DFT results

TASK run on near-interface N dangling bond back-bonded to three Ga atoms in Si3N4/GaN(1-100), located in GaN, interface 1 at a distance of 0.8 Å (remark: one site in one model; the carrier is trapped on other atoms nearby; the same calculation in HSE06 failed its lab check on Si and SiC) finished: U_eff (q = 0) = 0.80 eV
DFT (r2SCAN) run on cubic BP, F(P) defect, spin-1/2 defect with net charge -1, F in an off-center position finished: on-site IFC of F (softest axis) = 3.5 eV/Å², middle eigenvalue of the on-site force-constant matrix of F = 3.7 eV/Å², maximum principal value of the onsite force-constant tensor Φ_ii of the fluorine atom = 26.8 eV/Å²
r2SCAN+rVV10 run on bare β-Ga2O3(010), N atom (bonded to 2 C and Hf, and to Ga of the surface; N-C 1.47 to 1.48 Å, N-Hf 2.51 Å, N-surface Ga 1.94 Å; one of 2 alike) of intact adsorbed HfCp(NMe2)3, coverage 0.73 per nm² (remark: the surface is metastable, as it has a lower form; partly dissociated, with a bond stretched by over 18%; a bond of the surface opens) finished: vertical offset Δz from the highest non-H atom of the pre-adsorption surface = 1.9 Å
RPBE ΔSCF on r2SCAN+rVV10 geometries run on bare Mo(110), surface Mo atom (bonded to 10 Mo, and to 2 C of the adsorbate; level with the adsorbate-free surface's top heavy atom; one of 3 alike) beside intact adsorbed Ru(acac)3, coverage 0.65 per nm² (remark: its lab check passed, but had no case like this; partly dissociated, with a bond stretched by over 18%; at best metastable, as a reacted form is lower) finished: E_B(Mo 3d5/2) (E_F = 0, calibrated to one experimental line) = 227.66 eV, Mo 3d5/2 binding energy shift relative to the substrate peak = -0.24 eV
r2SCAN with half a core hole run on amorphous InGaZnO4 of low density (5.24 g/cm³), O atom (of a hydroxyl; neighbours Zn at 2.12 Å (which has 4 O), In at 2.29 Å (5 O), In at 2.60 Å (6 O); H at 0.986 Å; 0.99 Å from the defect) at interstitial H (charge +1; as a hydroxyl; nearest metals Zn at 2.6 Å, Zn at 2.6 Å, In at 2.8 Å, In at 2.9 Å and Ga at 3.2 Å) (remark: such values missed their lab check; a learned potential made the glass) finished: ΔE_onset (O K-edge XAS, relative to the same atom without the defect) = 1.42 eV, shift in the center of gravity of the O K-edge absorption relative to the same atom without the defect = 1.17 eV
RPBE on r2SCAN geometries run on pristine Al(111) after an uptake of 14.5 H atoms nm⁻², recoil ejection of AlH from the surface, COM kick to AlH along the outward normal, 3 Al-H bonds to slab, group's Al at depth 1.58 Å from topmost atom, A_cell = 0.83 nm², T = 0 K (remark: the same calculation in r2SCAN missed its lab check on differences between elements' cohesive energies) finished: energy required to fully detach neutral AlH without re-optimisation of either fragment = 4.22 eV
r2SCAN+rVV10 run on α-cristobalite SiO2(101) with 4.9 single silanols per nm², reaction B-O-H* + ZnEt2 → B-O-ZnEt* + C2H6 (next cycle's ligand exchange; following O-H* + BCl3 → O-BCl2* + HCl and then O-BCl2* + H2O → O-BCl(OH)* + HCl and then O-BCl(OH)* + H2O → O-B(OH)2* + HCl; the grafted B is bonded to one O of the surface), 1.63 nm² cell finished: ZPVE correction to ΔE‡ referenced to the adsorbed reactants = -0.11 eV, zero-point energy of the transition state relative to that of the isolated reactants = -0.07 eV, zero-point vibrational energy (ZPVE) correction to the adsorption energy prior to reaction = 0.04 eV, ΔE_ZPE of reaction, separated products minus separated reactants = 0.01 eV
hybrid DFT (HSE06) run on Ca substitutional at the W site of freestanding single-layer 2H-WS2 (remark: the spin is unsure; such sites, shapes and spins missed their lab check) finished: M_tot (spin only, q = 0) = 2 Bohr magnetons
r2SCAN+rVV10 run on phosphosilicate glass with one P to eight Si (modelled as Si32P4O74), one Ar atom, at one cell's bottleneck, in a ring of 9 Si, 1 P and 10 O atoms, centred 1.56 Å from the nearest atom of the undisturbed glass, closest contact Ar to O 2.63 Å, at the transition state (remark: the glass is a bond-switching model) finished: highest harmonic vibrational wavenumber of the guest in the rigid glass = 210 1/cm, 2nd largest harmonic wavenumber of the guest species with the host immobilized = 170 1/cm
HSE06 ΔSCF run on HfO2/SiO2 on strained Si0.75Ge0.25(001) with the in-plane lattice constant of Si, Si atom (bonded to 1 P at 2.33 Å, 2 Si at 2.37 to 2.39 Å and 1 Ge at 2.41 Å; bonded to the added P; 4.5 Å into the Si0.75Ge0.25 from the Si0.75Ge0.25/SiO2 interface at the channel's upper face) at P on Si's site with added H (charge 0; 1.9 Å into the Si0.75Ge0.25 from the Si0.75Ge0.25/SiO2 interface at the channel's upper face) in a stack (remark: atoms' shifts narrowly missed their lab check; one small model of the interface; the alloy is an ordered stand-in; the frozen core made Si's shifts 12% too large in test molecules) finished: E_B(Si 2p, with defect) − E_B(Si 2p, same atom without defect) = 0.56 eV
PBEsol + non-self-consistent spin-orbit coupling on rescaled r2SCAN geometries run on TaC in Fm-3m, free-standing 0.89 nm thick (100) film, 4 atomic layers thick, [001] transport direction, T = 300 K (remark: not checked against measurements) finished: width-normalised ballistic conductance for a chemical potential shift of -0.2 eV = 9.05 G₀/nm, width-normalised ballistic conductance for a chemical potential shift of -0.1 eV = 10.1 G₀/nm, width-normalised ballistic conductance for a chemical potential shift of +0.1 eV = 10.7 G₀/nm, width-normalised ballistic conductance for a chemical potential shift of +0.2 eV = 10.9 G₀/nm
r2SCAN on r2SCAN+rVV10 geometries run on a free-standing (11-20) film of 8 cation layers cut from hexagonal (P-3m1) La2O3, indexed on a 3.9 × 3.9 × 6.1 Å cell, with 2 HF taken up on each face per 41 Å² cell (remark: not checked against measurements; sensitive to the arrangement of H) finished: magnitude of the vacuum-level step across the film = 0.01 eV
harmonic transition-state theory on optB88-vdW//rev-vdW-DF2 run on conversion of adsorbed CHCHCCH(O)CH2CH2CC and adsorbed oxygen into adsorbed CHCHCCH(O)CH2CHCC and adsorbed OH on Rh(100) (remark: the same calculation in rev-vdW-DF2 missed its lab check on barriers) finished: 200 °C forward rate constant per site at unit coverages, log10(k/s⁻¹) = 0.7, 300 °C forward rate constant per site at unit coverages, log10(k/s⁻¹) = 2.8, 400 °C forward rate constant per site at unit coverages, log10(k/s⁻¹) = 4.3, log10 of the reverse rate constant in s⁻¹ at 300 °C, per site at unit coverages = 7.7
DD-r2SCAN run on m-HfO2, nearest-neighbor V(O)–H(i) pair, at the O site with 4 Hf neighbors (average distance 2.20 Å), spin moment 0 μB in the -1 charge state and 1 μB in the -2 charge state finished: ΔQ (-1/-2) = 2.27 amu^½ Å, maximum atomic displacement between charge states -1 and -2 = 0.11 Å
RPBE//rev-vdW-DF2 run on surface reaction Ir(acac)(CO)2* → Ir(CH3C(O)CC(CH3)O)(CO)2* + H* on the Ir(111) surface carrying 3.7 preadsorbed NH per square nanometre, 1.61 nm² cell, acac: acetylacetonate (remark: the layer has a lower arrangement that the search missed; the barrier may be far too high, as the path may not begin at the reactant's lowest pose; the search may have missed a lower arrangement of the layer) finished: activation barrier relative to the adsorbed reactant = 1.56 eV, E_a,app (from the gas-phase reactant) = 1.15 eV, E_TS(covered) − E_TS(clean), both relative to the gas phase = 0.58 eV
HSE06 ΔSCF on r2SCAN+rVV10 geometries run on pristine GaN (10-10) facet, surface N atom (bonded to 3 Ga, and to C of the adsorbate; 0.1 Å above the adsorbate-free surface's top heavy atom) beside reacted hexafluoroacetylacetone (enol) (split into C5HF6O2 (on Ga and N) and H (on N)), adsorbed at an areal density of 1.01/nm² (remark: its lab check passed, but had no case like this; other products may be lower) finished: N 1s binding energy (referenced to the vacuum level of the adsorbate-free surface, calibrated to one measured line) = 402.80 eV, N 1s binding energy shift relative to the substrate peak = 1.01 eV